Compound & Symmetry & System & Theory & Remark & Result \\
\hline
bare Si(100) in the p(2×2) buckled-dimer reconstruction & - & surface Si atom (bonded to 3 Si, and to Cl of the adsorbate; 0.3 Å below the adsorbate-free surface's top heavy atom) beside the adsorbed product of the step SiCl3* → SiCl2* + Cl* (earlier: Si2Cl6 dissociates at its bond to SiCl3; SiCl3 = trichlorosilyl), surface concentration Γ = 0.85 nm⁻² & r2SCAN ΔSCF on r2SCAN+rVV10 geometries & its lab check passed, but had no case like this; the product may have lower forms & core-level Si 2p3/2 binding energy (from the vacuum level of the adsorbate-free surface, calibrated to one measured line) 105.12 eV; core-level Si 2p3/2 binding-energy shift (relative to the substrate's own line) 0.88 eV; initial-state part of the Si 2p3/2 shift (relative to the substrate's own line) 0.67 eV; final-state (screening) part of the Si 2p3/2 shift (relative to the substrate's own line) 0.21 eV \\
monoclinic ZrO2 & P21/c, monoclinic & Ga substituting for Zr adjacent to Nb substituting for Zr, charge 0, atom: O with 1 Ga at 2.02 Å, 1 Nb at 2.05 Å and 1 Zr at 2.13 Å, 2.0 Å from the defect & HSE06 ΔSCF on r2SCAN geometries & such values missed their lab check & core-level O 1s binding-energy shift (relative to the same site in the perfect crystal) 0.07 eV; core-level O 1s binding-energy shift (relative to the mean over O's sites in the perfect crystal) -0.18 eV \\
clean α-Al2O3(1-102) & - & C atom (bonded to H, N and C; one of 2 alike) of intact adsorbed pyridine, surface concentration Γ = 0.82 nm⁻² & r2SCAN on r2SCAN+rVV10 geometries & less sure, as electrons probably drifted into a level that the hole pulls down & Bader charge of C (with the core hole, counting its charge) -0.72 e; adsorbate's gain of Bader electrons with the core hole (which overstates the charge transfer) 0.15 \\
amorphous gallium zinc oxide with an atomic Ga:Zn ratio of 5:1 & - & O atom (bonded to 3 Ga and 1 Zn; 3.75 Å from the defect) at an O vacancy (charge 0; the missing O was bonded to 3 Ga; nearest metals Ga at 1.5 Å, Ga at 1.5 Å, Ga at 2.4 Å, Ga at 2.9 Å and Ga at 3.3 Å) & LAK on r2SCAN geometries & such values missed their lab check; a learned potential made the glass & quadrupole coupling C_Q of ¹⁷O 2.80 MHz \\
hydroxylated (001) face of anatase-phase TiO2 bearing 4.7 terminal OH groups per square nanometer & - & C atom (in C11H18OTi; bonded to 3 H and C; one of 5 alike) of the adsorbed product of the step O-H* + O-Ti(C5Me5)(OMe)2* → (O)2Ti(C5Me5)(OMe)* + MeOH (earlier: Ti(C5Me5)(OMe)3 binds at O-H and loses OMe as MeOH), surface concentration Γ = 0.78 nm⁻² & r2SCAN+rVV10 & the real surface's full reconstruction is left out; the product may have lower forms & bond length C-H 1.09 Å; bond length C-C 1.49 Å; height above the adsorbate-free surface's top heavy atom 2.7 Å \\
amorphous indium gallium zinc oxide with an atomic ratio of In:Ga:Zn = 2:1:2 & - & O atom (neighbours Ga at 1.89 Å (which has 5 O), Zn at 2.07 Å (3 O), Zn at 2.07 Å (4 O), Zn at 2.12 Å (5 O), Zn at 2.32 Å (4 O); 3.16 Å from the defect) at an O vacancy (charge 0; the missing O was bonded to 1 Ga and 3 Zn; nearest metals Zn at 1.2 Å, Ga at 1.9 Å, Zn at 2.3 Å, Zn at 2.6 Å and Zn at 3.6 Å), 1 eV broadening applied, energy calibrant: measured ZnO peak & LAK with a full core hole on r2SCAN geometries & not checked against measurements; a learned potential made the glass & peak cross-section of the O K-edge absorption (1st of 2 peaks) 1.30 Mb; peak cross-section of the O K-edge absorption (2nd of 2 peaks) 0.72 Mb \\
the B20 CoSi(001) / 7 atomic planes of Ta-terminated rock-salt TaN(111) / B20 CoSi(001) junction & - & listed from the bottom up, matched at 5:12:5 surface cells, strained by up to 2.7%, each crystal's close-packed rows turned from the last one's by 7° then 7° & r2SCAN meta-GGA & this method missed its lab check; an idealized interface & work of adhesion (between the lower CoSi and the TaN) 4.28 J/m² \\
bixbyite In2O3 & Ia-3 & Zn on In's site next to Zn on In's site, charge -1, spin 1/2, on the In site with 6 O at a mean 2.18 Å and the In site with 6 O at a mean 2.19 Å, about C1 symmetry, nucleus: In with 6 O at 2.13 to 2.25 Å, 2.25 Å from the atom with the most spin & r2SCAN on HSE06 geometries & this charge is never the stable one & quadrupole coupling eQVzz/h of ¹¹⁵In 147 MHz; net spin on the atom (in its Voronoi cell) -0.004 electrons \\
Mo(PhEt)2 adsorbed on Mo(111) & - & PhEt: ethylbenzene & optB88-vdW//rev-vdW-DF2 & the same calculation in rev-vdW-DF2 missed its lab check on binding energies; an adsorbate's ring lies on the surface, and has nearly left its metal; some starts fell apart, so it may be short-lived & harmonic free energy of adsorption at 10 Pa (200 °C) -1.35 eV; harmonic free energy of adsorption at 10 Pa (300 °C) -1.06 eV; harmonic free energy of adsorption at 10 Pa (400 °C) -0.78 eV \\
Ti2AlN & P63/mmc & Be migration by the vacancy mechanism, on Al's site, paired with a vacancy of Al & PBEsol on r2SCAN geometries & the same calculation in r2SCAN missed its lab check; diffusion in real samples may be far faster & activation energy of diffusion with equilibrium vacancies (against bulk Al) 4.00 eV \\
amorphous gallium zinc oxide with an atomic Ga:Zn ratio of 2:1 & - & O atom (bonded to 2 Ga and 1 Zn; 3.96 Å from the defect) at an O vacancy with one H 2.0 Å away (charge -1; as H on metal; the missing O was bonded to 2 Ga and 2 Zn; the metals nearest to the vacant site are Ga at 1.5 Å, Zn at 1.6 Å, Ga at 2.0 Å, Zn at 2.7 Å and Zn at 2.8 Å) & r2SCAN meta-GGA & not checked against measurements; a learned potential made the glass; metals trap two of the electrons; without the cell's charged background, about 0.2 eV higher per unit of positive charge; with the core hole its sign may differ & initial-state O 1s binding-energy shift (relative to its element's mean in the defect-free film) -0.19 eV; initial-state O 1s binding-energy shift (relative to the same atom without the defect) -0.07 eV \\
rutile GeO2 & - & W substituting for Ge, charge +1, spin 1/2, about D2h symmetry, nucleus: Ge with 6 O at 1.87 to 1.94 Å, 3.47 Å from the atom with the most spin, mean of 4 alike & r2SCAN on HSE06 geometries & - & quadrupole coupling eQVzz/h of ⁷³Ge 17.3 MHz; net spin on the atom (in its Voronoi cell) 0.006 electrons \\